crystal  method  remark  segregation energy, E_seg, with respect to the most stable bulk site in Ir (negative for attraction) [eV]
B diffusion along the Σ9 (221)[1-10] symmetric tilt grain boundary in fcc Ir  r2SCAN meta-GGA  this method missed its lab check  -1.74